α-cristobalite SiO2(101) with a single-silanol density of 4.9 nm⁻², band of the Si-O stretch of OH bonded to Si (mixed with the motion of the slab's own bonds; 3 modes per cell) at the reacting site after the step O-H* + HfI4 → O-HfI3* + HI, A_cell = 1.6 nm²; rev-vdW-DF2 (remark: the product may have lower forms); average bond length for the stretching mode 1.635 Å